Task: estimate the PBEsol result for RbCdSbBr6 (P312).
Answer: volume per atom 37.4 Å3/atom

Task: estimate the GFN1-xTB (tight binding) result for SnGe7C4 (P3m1).
Answer: volume per atom 16.5 Å3/atom

Task: estimate the HSE06 result for trigonal CaMgAu2In2 (P-3m1).
Answer: volume per atom 22.7 Å3/atom

Task: estimate the TM result for tetragonal ZrGa2Al3 (P-4m2).
Answer: volume per atom 17.7 Å3/atom

Q: What does LDA give for BaCuAs (P-6m2)?
A: The volume per atom is 23.5 Å3/atom.

Task: estimate the r2SCAN+rVV10 result for Pb3ZnSe3Te (R3m).
Answer: volume per atom 27.5 Å3/atom

Q: What does r2SCAN+D4 give for orthorhombic Al5P4Sb (Imm2)?
A: The volume per atom is 21.9 Å3/atom.

Task: estimate the r2SCAN+D3(BJ) result for Ca3SbBr3 (Pm-3m).
Answer: volume per atom 31.8 Å3/atom

Task: estimate the PBEsol result for tetragonal Nb4Rh4Ga2BiSb (I-4).
Answer: volume per atom 18.5 Å3/atom

Q: What does optPBE-vdW give for tetragonal HfLi (P4/nmm)?
A: The volume per atom is 21.1 Å3/atom.

Task: estimate the PBEsol result for cubic Rb2NbCl6 (Fm-3m).
Answer: volume per atom 27.4 Å3/atom

Task: estimate the r2SCAN result for SrLaAg2Si2 (P-3m1).
Answer: volume per atom 24.4 Å3/atom